DFT results

Within GGA-PBEsol, LaPdGeN [P4/nmm] is found to have a density of states within about 0.4 eV of the Fermi level of 0.370 states/eV per atom.
The In_Au defect (next to 8 Au and 2 Zn) in monoclinic Au11BaZn [No. 12] (In doping level: 9.09%) was studied in BLYP (remark: doubtful: it relaxed to a cell whose proportions differ from the given one's by over 8%), where its density of states within about 0.4 eV of the Fermi level equals 0.289 states/eV per atom.
monoclinic AlAsGa3NP2 [No. 6] was studied in GGA-PBEsol, where its formation energy equals -0.3 eV/atom.
Within optB88-vdW, hexagonal CaGa6Ni4 [No. 187] is found to have a density of states within about 0.4 eV of the Fermi level of 0.401 states/eV per atom.
Within r²SCAN+D3(BJ), VPt4S3Se7 [Cm] is found to have a volume of 20 Å³/atom.
Within HSE06+D3, a two-dimensional crystal of monoclinic Hf2Pt2S3Se5 [No. 8] (1 monolayer) is found to have a mean distance to the nearest neighbour of 2.459 Å, a height between the outermost atoms of 3.192 Å, a lattice constant a of 7.302 Å and a lattice constant b of 12.11 Å.
Within rev-vdW-DF2, the neutral v_S defect (site 2 of 4) in trigonal HfS4Sn [No. 164] (36-atom supercell, elemental reference states) is found to have a formation energy of 4.1 eV.
Within MEAM (force field), the (10-10) surface of trigonal CoFeNi2 [No. 164] (film thickness 4.3 Å) is found to have a surface energy of 1.8 J/m2.
The neutral v_N defect (site 1 of 3) in monoclinic Hf5N5Zr [No. 12] (33-atom supercell, elemental reference states) was studied in r²SCAN+SOC (remark: doubtful: it includes the strain energy of another functional's geometry), where its formation energy equals 3.7 eV.
Within GGA-PBEsol, the O_F defect (10-fold site) in β1-F6K2Th (O doping level: 16.7%) is found to have a net spin moment of the cell of 1 μB and a largest spin moment on one atom of 0.844 μB.
Within r²SCAN+SOC, the Ge_Pb defect (14-fold site) in monoclinic Li8Pb3 [No. 12] (1/9 substitution) is found to have a density of states within about 0.4 eV of the Fermi level of 0.205 states/eV per atom.
Within MACE-MPA-0 (machine-learned potential), the P_Se defect in trigonal Hf2S4Se2Sn [No. 164] (1/8 substitution) (remark: doubtful: it includes the strain energy of another functional's geometry) is found to have a substitution energy of 1.5 eV.
The (11-20) surface of trigonal C2Ge2Nb3Ti [No. 156] (film thickness 6.3 Å) was studied in HSE06 hybrid DFT (remark: doubtful: it includes the strain energy of another functional's geometry), where its surface energy equals 2.4 J/m2.
The (010) surface of orthorhombic AlTi [No. 51] (film thickness 13.5 Å) was studied in HSE06 hybrid DFT, where its work function equals 4.0 eV.
monoclinic AgAuN2O6 [No. 3] was studied in DFT-LDA (remark: doubtful: it includes the strain energy of another functional's geometry), where its formation energy equals -0.3 eV/atom.
Within r²SCAN+D3(BJ), the (001) surface of orthorhombic Mo2Nb2Si10Ta [No. 69] (film thickness 11.4 Å) is found to have a surface energy of 2.5 J/m2.